DFT results

LuZrMnB6 [No. 55]; DFT (r2SCAN); E_form -0.81 eV/atom
Zn3B4Sb5 [No. 1]; the learned potential PET-MAD, at its own relaxed structure and not DFT's; MLIP-relaxed volume 19.84 Å³/atom; ML-potential energy of formation for structures optimised with the same potential 0.039 eV/atom; MLIP energy above competing phases (MLIP-relaxed structures) 102 meV per atom
MgPdBi2 [No. 6]; r2SCAN+rVV10; net spin moment 0.00 Bohr magnetons per atom
Mg3NiU2Ru3SbO20 [No. 35]; hybrid DFT (HSE06); theoretical E_g (direct) 1.12 eV